With DFT (r2SCAN), we obtain for the (0001) surface of Sc4HfAl2 (R-3m) (21.8 Å film) a WF of 2.9 eV.